crystal	space group	case	functional	remark	result	expt.
In$_2$GeTe	I$\bar{4}$2d	-	SOGGA	-	E$_{form}$ -0.06 eV per atom	-
Ga$_3$B$_2$Bi$_5$	I$\bar{4}$m2	-	DFT-PBEsol	-	E$_{form}$ 0.46 eV per atom	-
BaTaNbO6	Cm	+0.75% uniaxial strain along [001]	r²SCAN+SOC	-	E$_{strained}$ − E$_{unstrained}$ 0.340 meV atom⁻¹; applied uniaxial stress (σ > 0 for tension) 0.914 GPa	-
CaK$_2$I$_2$Br$_2$	Cm	-	DFT-PBEsol	-	mean electronic dielectric constant ε$_∞$ 3.252; n$_{avg}$ (long-wavelength limit, mean over directions) 1.803	-
Li4Se3S	P3m1	-	HLE16	-	calculated energy band gap 0.89 eV	-
IrZrLiSi	F$\bar{4}$3m	-	DFT-PBEsol	-	bulk modulus B$_0$ 171 GPa	-
Pd$_2$MgCaO$_6$	Amm2	-	DFT-PBEsol	doubtful	mean electronic dielectric constant ε$_∞$ 9.342; n$_{avg}$ (long-wavelength limit, mean over directions) 3.057	-
CaZnIn	C2/m	-	DFT-PBEsol	-	EPC constant λ 0.331; 300 K electron mean free path 9.319 nm	-
spinel Zn2SnO4	Fd-3m	-	DFT-PBEsol	-	calculated direct band gap 0.400 eV	-
MgSc3Pd2	P4/mmm	-	PET-MAD-S 1.6 (machine-learned potential)	-	elastic modulus C$_{44}$ 41.17 GPa; ν$_{VRH}$ 0.315; longitudinal wave velocity of the polycrystalline aggregate 4.434 km/s; S-wave velocity of the polycrystalline material 2.304 km/s; Θ$_D$ (elastic) 284.6 K	-
D022 Ni$_3$V	I4/mmm	biaxial ε$_∥$ = -0.75%, (001) plane	MEAM (force field)	-	minimum optical phonon frequency ω$_{min}$ at the Γ point (imaginary modes negative) 97.37 cm^-1	-
Ge$_3$Si$_{11}$	R3m	ε = +2.4% along [1$\bar{1}$00], all other strain components zero	DFT-HSE06	-	avg. NN distance r$_{NN}$ 2.375 Å; shortest bond length from Ge to its first coordination sphere 2.401 Å; longest Ge bond length in the first coordination shell 2.420 Å	-
zircon-type VYO$_4$	-	biaxial ε$_∥$ = -4.5%, (001) plane	DFT-PBEsol	-	E$_{strained}$ − E$_{unstrained}$ 47.69 meV atom⁻¹; avg. in-plane stress (+ = tension) -13.92 GPa	-
ZnAsTe	Pmn2$_1$	at the lattice parameters of CoAsTe	SG4	-	calculated energy band gap 0.00 eV	-
Hf2NbRu2Cu	P4mm	-	DFT-PBEsol	-	crystal density 12.36 g cm⁻³; avg. NN distance r$_{NN}$ 2.738 Å; cell length a 3.182 Å; unit-cell edge length c 9.496 Å; d$_{avg}$ (Hf site to first-shell neighbours) 2.883 Å	-
MnNa$_3$H$_6$	R$\bar{3}$	-3.6% biaxial strain in (11$\bar{2}$0), no Poisson relaxation	HSEsol	-	highest spin moment of any atom 1.693 Bohr magnetons; E$_{strained}$ − E$_{unstrained}$ 7.974 meV atom⁻¹; avg. in-plane stress (+ = tension) -3.509 GPa	-
Zn$_2$CdMgSe$_4$	P$\bar{4}$2m	-	BLYP	-	calculated direct band gap 1.324 eV	-
Hf$_2$YN$_3$	P$\bar{3}$m1	+1% [0001] uniaxial strain	DFT-PBEsol	-	average volume per atom 12.3 Å³ per atom	-
HfCo$_2$Si$_2$	I4/mmm	+2% biaxial strain in (110), no Poisson relaxation	DFT-r2SCAN	-	avg. NN distance r$_{NN}$ 2.371 Å; shortest bond length from Hf to its first coordination sphere 2.873 Å; longest Hf bond length in the first coordination shell 3.070 Å	-
AgTa$_2$F$_{12}$	P$\bar{1}$	-	HSE12	-	calculated energy band gap 0.00 eV	-
Sn$_2$As$_2$Te$_5$	P$\bar{3}$m1	-	rVV10	-	calculated direct band gap 0.189 eV	-
SrCaAgP	F-43m	-	mTASK	-	electron band mass 0.20 mₑ	-
RaHfO3	Pm-3m	-	DFT-PBEsol	-	ν$_{VRH}$ 0.239; longitudinal wave velocity of the polycrystalline aggregate 5.499 km/s; S-wave velocity of the polycrystalline material 3.220 km/s; Θ$_D$ (elastic) 433.2 K	-
alpha-quartz SiO$_2$	P3$_2$21	-	DFT-r2SCAN	-	cell length a 4.921 Å; unit-cell edge length c 5.417 Å; crystal density 2.635 g cm⁻³; avg. NN distance r$_{NN}$ 1.612 Å; shortest bond length from O to its first coordination sphere 1.612 Å; longest O bond length in the first coordination shell 1.616 Å	a = 4.9, c = 5.397 Å (α-quartz, single crystal), density 2.655 g/cm³ (low quartz, 295 K, crystallographic)
Pt$_5$PdCo$_2$	I4/mmm	-	EAM (force field)	without LO-TO splitting	highest-frequency Γ mode without LO–TO splitting 229 cm^-1	-
AlSc$_6$N$_7$	Immm	-	DFT-PBEsol	doubtful: the smearing may have much effect on the result	minimum optical phonon frequency ω$_{min}$ at the Γ point (imaginary modes negative) 84.86 cm^-1	-
V$_2$WNbGe$_2$	P4mm	-	RPA@r²SCAN	-	E$_{form}$ -0.25 eV per atom	-
HgZn3SeTe3	R3m	at 1 GPa	DFT-PBEsol	-	minimum optical phonon frequency ω$_{min}$ at the Γ point (imaginary modes negative) 20.12 cm^-1	-
Ni$_2$LaAlAs$_2$	P$\bar{3}$m1	-	SevenNet-0 (machine-learned potential)	-	minimum optical phonon frequency ω$_{min}$ at the Γ point (imaginary modes negative) 56.86 cm^-1	-
PtV	P2$_1$/m	-	DFT-r2SCAN	-	minimum optical phonon frequency ω$_{min}$ at the Γ point (imaginary modes negative) 77.86 cm^-1	-
Al$_2$NiZn$_2$Zr$_3$Mg	Amm2	-	PET-OMat-S (machine-learned potential)	-	E$_{form}$ -0.41 eV per atom	-
W2Si3C5	R3m	-	HSE12	-	DOS within ~0.2 eV of E$_F$ 0.212 states/eV per atom	-